First-principles data

Hg2Zn2TeSSe2 (space group P3m1), 3/3 superlattice; SevenNet-l3i5 (machine-learned potential); average volume per atom: 27.6 Å^3/atom
In3Ga3P2As2Sb2 (space group Pmn21), 2 + 2 superlattice; PET-MAD-S 1.6+D3(BJ) (machine-learned potential); average volume per atom: 26.1 Å^3/atom
ZrTiNbN3 (space group P3m1); AM05; E_f: -1.79 eV atom⁻¹
NiPdGeSi (space group Pm), 1 + 1 superlattice; WC; DOS within ~0.4 eV of E_F: 0.308 states/eV per atom
TaS2, ultrathin sheet, parallel bilayer, S-on-Ta stacking; r²SCAN+D3(BJ); DOS within ~0.2 eV of E_F: 0.504 states/eV per atom; bilayer binding energy: 0.413 J/m^2
KTlTeCl6 (space group R-3m), 2 + 2 superlattice; DFT (r2SCAN) (remark: doubtful); electron effective mass m*: 0.55 m_e
GaSe, ultrathin sheet, double layer, 180° relative rotation, Se facing a hollow of the other layer; hybrid DFT (HSE06); computed direct band gap: 2.369 eV
CdZnS2 (space group P3m1); PET-MAD-S 1.6+D3(BJ) (machine-learned potential); E_f: -0.92 eV atom⁻¹